Computed values

Calculations on an O atom occupying a P lattice site next to a Si atom occupying a Ga lattice site (O(P)–Si(Ga)) in cubic GaP (charge +1, spin 1/2, about Cs symmetry, nucleus: Ga with 4 P at 2.36 to 2.37 Å, 3.78 Å from the atom with the most spin, mean of 2 alike) with PBEsol on HSE06 geometries (remark: this charge is never the stable one; the isotropic part lacks core polarization) yield a ⁶⁹Ga isotropic hyperfine coupling of 71.5 MHz and a ⁶⁹Ga anisotropic hyperfine parameter b (A∥ = a + 2b) of 3.29 MHz. Calculations on a supported Sb_6 cluster on 1L SnS₂ (1T polytype) (lowest-energy isomer identified, without surface reaction) with r2SCAN+rVV10 (remark: this method missed its lab check) yield an Eb/n relative to isolated adatoms (positive = attractive) of 1.56 eV, a detachment energy of one atom to an isolated adatom of 1.60 eV, a per-atom atomisation energy of the adsorbed cluster into gas-phase atoms, leaving the clean slab of 2.35 eV, a reaction energy for dissociation into adsorbed fragments of 4 and 2 atoms of 1.49 eV and a reaction energy for dissociation into adsorbed fragments of 3 and 3 atoms of 1.62 eV. With rev-vdW-DF2, we obtain for SiClI2 adsorbed on Si-terminated Mo5Si3(110) a Bader charge on the adsorbate (net) of -0.50 e, a ΔΦ upon adsorption (1 adsorbate per 1.01 nm²) of -0.25 eV and a harmonic ν_max of the adsorbate of 379 cm-1. With r2SCAN ΔSCF on r2SCAN+rVV10 geometries, we obtain for an O atom (in C2H3O2; bonded to C, and to 2 La of the surface; accepting an H bond from O) of the adsorbed product of the step OH* + AcOH → OAc* + H2O on hydroxylated hexagonal La2O3(0001), with 10.0 OH per nm² (coverage 0.83 per nm²) (remark: its lab check passed, but had no case like this; one of several forms of this termination; the surface is metastable, as it has a lower form; the substrate's O line converged slowly; the product may have lower forms) an O 1s BE shift from the substrate line (initial-state part only) of 2.16 eV. With harmonic transition-state theory on optB88-vdW//rev-vdW-DF2, we obtain for the reaction Mo(CH2CHCH2)Cp(CO)2* → Mo(CH2CHCH2)(CO)2* + (Cp)* on Mo(321) precovered with 6.6 CO per nm² (surface cell area 1.67 nm²) (remark: the same calculation in rev-vdW-DF2 missed its lab check on clean surfaces' barriers; an adsorbate's ring lies on the surface, and has nearly left its metal; the barrier may be far too high, as the path may not begin at the reactant's lowest pose; the path may rise further; only an estimate, as no saddle converged; may be too fast, as any rise to the separated fragments isn't counted) a lg(k_fwd/s⁻¹) at 200 °C of -18.2, a lg(k_fwd/s⁻¹) at 300 °C of -12.5 and a lg(k_fwd/s⁻¹) at 400 °C of -8.5. Calculations on InP (F-43m) with Ca on 6.25% of the In sites (1.2×10²¹ cm⁻³) (periodic array of neutral dopants, at the undoped r2SCAN+rVV10 lattice, no spin-orbit coupling) with TASK on r2SCAN geometries (remark: not checked against measurements) yield a band velocity renormalization v/v_undoped at the Fermi surface (corrected for Brillouin-zone folding) of 0.71, a band-unfolding weight on the Fermi surface of 77 %, a Ca character of the band at the Fermi surface of 3.5 % and a projection of the pristine host band onto the atom the dopant replaces, at the Fermi surface of 1.6 %. With r2SCAN on HSE06 geometries, we obtain for Re on Si's site in 4H-SiC in P63mc (4H polytype, charge 0, spin 1/2, on the hexagonal site of Si, about Cs symmetry, nucleus: Re with 4 C at 2.00 to 2.01 Å, part of the defect and with the most spin) (remark: transition-metal guests' couplings missed their lab check; a mean over unlike nuclei or directions; the orbital term is left out, and may be large) an anisotropic ¹⁸⁷Re hyperfine constant b (A∥ = a + 2b) of 144 MHz. Calculations on C-doped m-HfO₂ (P21/c), 3.12% of anion sites substituted, with 3.12% compensating O vacancies (unstrained Hf₃₂C₂O₆₀ supercell) with HSE06 (remark: not checked against measurements) yield a pseudocubic lattice parameter, shortest axis of 5.147 Å, an intermediate pseudocubic lattice constant of 5.180 Å and a longest cell edge in the pseudocubic setting of 5.321 Å. With HISS, we obtain for Ge on Si's site next to Zn on Si's site in diamond cubic Si in Fd-3m (net spin 1 μB at charge -1 and 0 μB at charge -2) (remark: from an extrapolated curve; such barriers missed their lab check, and real ones can be far lower) a classical hole capture barrier at charge -2 from the configuration coordinate diagram of 1.04 eV. Calculations on a Ge dangling bond (backed by three Ge) with added F near the interface of GeO2 on Ge(001) (model 2) (z = 2.3 Å into Ge, with z = 0 at interface 1) with r2SCAN (remark: one site in one model; the site was built around H, so may be tight; a lower structure may be missing; not checked against measurements) yield a binding energy (positive = bound) relative to interstitial F located 8.8 Å into the Ge, with the Fermi level at the Ge valence band maximum of 1.90 eV, a binding energy with respect to the fluorine interstitial 8.8 Å deep in the germanium (positive when bound) for a Fermi level in the middle of the germanium band gap of 1.63 eV and a F binding energy referenced to an interstitial site 8.8 Å inside the Ge (Fermi energy at the CBM of Ge, positive if favorable) of 1.37 eV. With rev-vdW-DF2, we obtain for the elementary step SiClF₃* → SiClF₂* + F* on the Si-terminated (210) surface of HfSi (cell with b < c < a) (remark: DFT didn't follow the whole path) a Si–F distance in the transition state, breaking bond of 1.66 Å, a transition-state imaginary-mode wavenumber with immobile slab atoms, sign dropped of 102 cm-1, a net Bader charge of the adsorbate at the transition state of -0.29 e and an E_ZPE(TS) − E_ZPE(IS) of -0.03 eV. With optB88-vdW on rev-vdW-DF2 geometries, we obtain for an ordered monolayer of the sulfonic acid C18H38O3S (R-SO3H → RSO3* + ½ H2, R = octadecyl) on clean Al(111) (molecules packed at 3.63 per nm², 1 to a cell) (remark: not checked against measurements; a thicker slab binds a little more weakly) a monolayer formation energy per molecule from the uncoated substrate and the vapor (negative values favorable) of -4.38 eV.